Crystal; Symmetry; Case; Theory; Remark; Result
Si; Fd3̄m, No. 227; ordered alloy formed by replacing 1 out of every 16 Si atoms with Te, F4̄3m Si₁₅Te cell, zero net charge, (111)[112̄] shear deformation with all other strains free to relax; r²SCAN; "not checked against measurements; another distortion may set in much earlier; the functionals may not fail in the same way; earlier instabilities weren't tested"; "ideal shear strength (first peak of the true stress) 7.64 GPa; engineering shear strain at the peak stress 42 %; change in the ideal shear strength from the pure host's -19.2 %"
InP; F4̄3m, No. 216; shear plane (111), shear direction [11̄0], remaining stresses zero; HSE06 on r²SCAN geometries; the same calculation in r2SCAN missed its lab check; ideal shear strength (estimated at r2SCAN's peak strain) 6.00 GPa
LiNbO3; R3c; LiNbO3-type structure, in shear on (01-12) along [01-1-1], other stresses relaxed; r²SCAN; "this method missed its lab check; the functionals may not fail in the same way"; "ideal shear strength (first peak of the true stress) 10.1 GPa; ratio of the ideal strength to the shear modulus 0.129"
AlN; P6₃mc, No. 186; ordered alloy formed by replacing 1 out of every 8 Al atoms with Sc, B4 parent lattice, cell formula Al₇ScN₈, cell symmetry P3m1, total charge 0, shear plane (101̄0), shear direction [1̄21̄0], all other stresses zero; RPBE; "not checked against measurements; earlier instabilities weren't tested"; "ideal shear strength (first peak of the true stress) 13.0 GPa; engineering shear strain at the peak stress 21 %; change in the ideal shear strength from the pure host's -27.6 %"
C; Fd3̄m, No. 227; shear plane (110), shear direction [001], remaining stresses zero; PBEsol; the same calculation in r2SCAN missed its lab check; ideal shear strength (first peak of the true stress) 92.7 GPa
GaN; P63mc; ordered alloy with Sc on 1 of 2 Ga sites, wurtzite structure, neutral GaScN2 cell of symmetry P3m1, Sc fills whole (0001) planes, in shear on (10-10) along [-12-10], other stresses relaxed; PBEsol; "not checked against measurements; earlier instabilities weren't tested"; "ideal shear strength (first peak of the true stress) 7.60 GPa; engineering shear strain at the peak stress 17.5 %; change in the ideal shear strength from the pure host's -60.4 %"
AsGa; F4̄3m, No. 216; ordered alloy formed by replacing 1 out of every 8 Ga atoms with Be, F4̄3m Ga₇BeAs₈ cell, zero net charge, (111)[112̄] shear deformation with all other strains free to relax; PBEsol; "not checked against measurements; earlier instabilities weren't tested"; "ideal shear strength (first peak of the true stress) 5.30 GPa; engineering shear strain at the peak stress 31.5 %; change in the ideal shear strength from the pure host's 5.0 %"
OZn; P6₃mc, No. 186; wurtzite phase, under pure shear stress on the (101̄0) plane in the [1̄21̄0] direction; PBEsol; the same calculation in r2SCAN missed its lab check; ideal shear strength (first peak of the true stress) 6.91 GPa